{"compound": "anatase TiO2", "space_group": "I41/amd", "system": "+0.8% biaxial strain in the (100) plane", "method": "DFT-r2SCAN", "lattice constant c [Å]": 9.667, "density [g/cm³]": 3.822, "mean distance to the nearest neighbour [Å]": 1.937, "shortest distance from O to its first shell of neighbours [Å]": 1.930, "longest distance from O to its first shell of neighbours [Å]": 2.011, "strain normal to the (100) plane [%]": -0.644, "measured": "unstrained TiO2 (anatase, I41/amd): a = 3.78, c = 9.52 Å, density 3.9 g/cm³ (theoretical density)"}
{"compound": "Al1 As1 B1 N1", "space_group": "P6̄m2", "method": "PBE+D3(BJ)", "lowest optical phonon at the zone centre (negative if imaginary) [cm⁻¹]": -59.04}